DFT results

Within ωB97M-V/SMD//B3LYP-D4, the transition state in the aqueous cleavage of the Sn-N bond of SnF3-NHSn(OH)3 (a cluster model of the oxidised surface of a nitride of Sn) by water (3 further explicit waters, in pure water, hydrolysis; at this point: Sn-N breaks) is found to have a Sn-N Wiberg bond order (bond to the leaving group) of 0.06, an intrinsic atomic orbital charge on the central Sn of 2.08 e and an intrinsic atomic orbital charge on the leaving N of -0.99 e.